| compound | system | method | remark | result |
|---|---|---|---|---|
| gas-phase reaction WF6 + SiH3OH → W(OSiH3)F5 + HF | second reactant: a molecular model of a lone silanol, in its smallest model; surface modeled: silica | ωB97X-D3(BJ) | - | internuclear separation of the reacting W–F bond in the first reactant 1.84 Å; Mayer bond order in reactant 1 of the W–F bond involved in the reaction 1.09; W partial charge in the first reactant (Hirshfeld scheme) 0.99 e; H–O interatomic distance for the bond undergoing reaction in the second reactant 0.96 Å; Mayer bond order (MBO) of the reactive H–O bond in the second reactant 0.94 |
| gaseous WF2(NH2) | name: amidodifluorotungsten | ωB97X-D3(BJ) | a ground state's spin is unsure | center–ligand internuclear distance R(W–F) 1.839 Å; W-N internuclear distance 1.897 Å; fluorine–tungsten–fluorine angle 137 °; fluorine–tungsten–nitrogen angle 111 ° |
| gas-phase reaction WF6 + C6H5OH → W(OC6H5)F5 + HF | second reactant: a molecular model of a phenolic hydroxyl; surface modeled: an oxidised carbon mask, or a resist | ωB97X-D3(BJ) | - | internuclear separation of the reacting W–F bond in the first reactant 1.84 Å; Mayer bond order in reactant 1 of the W–F bond involved in the reaction 1.09; W partial charge in the first reactant (Hirshfeld scheme) 0.99 e; H–O interatomic distance for the bond undergoing reaction in the second reactant 0.96 Å; Mayer bond order (MBO) of the reactive H–O bond in the second reactant 0.96 |
| gaseous WF5(NCO) | - | PBE0-D3(BJ) | - | W-F bond length (central atom to ligand) 1.838 Å; W-N bond length (central atom to ligand) 1.921 Å; central W atomic charge from intrinsic atomic orbitals 2.37 e; atoms-in-molecules (AIM) charge of the central W atom 3.48 e |
| gas-phase proton-transfer reaction WF6 + HCOOH → W(HCOO)F5 + HF | - | ωB97X-D3(BJ) | - | internuclear separation of the reacting W–F bond in the first reactant 1.84 Å; Mayer bond order in reactant 1 of the W–F bond involved in the reaction 1.09; W partial charge in the first reactant (Hirshfeld scheme) 0.99 e; H–O interatomic distance for the bond undergoing reaction in the second reactant 0.97 Å; Mayer bond order (MBO) of the reactive H–O bond in the second reactant 0.95 |